Simulation summary

r2SCAN predicts that a neutral Y-on-In antisite defect in Y3PdAuAgIn3 in #143 (calculated in a cell of 27 atoms) has a mean outward shift of the defect site's first shell of neighbours of 0.076 Å and a largest shift of a host atom of 0.267 Å.
PBEsol gives a neutral vacancy on the Pt sublattice (site 2 of 3) in NiPt in #10 (calculated in a cell of 36 atoms) a mean outward shift of the defect site's first shell of neighbours of -0.058 Å and a largest shift of a host atom of 0.072 Å.
r2SCAN predicts that a neutral Se-on-S antisite defect in BaAg2GeSSe3 in #1 (calculated in a cell of 32 atoms) has a mean outward shift of the defect site's first shell of neighbours of 0.078 Å and a largest shift of a host atom of 0.105 Å.
r2SCAN predicts that a neutral Nb-on-vanadium antisite defect in Nb2VN3 in #155 (calculated in a cell of 24 atoms) has a mean outward shift of the defect site's first shell of neighbours of 0.030 Å and a largest shift of a host atom of 0.031 Å.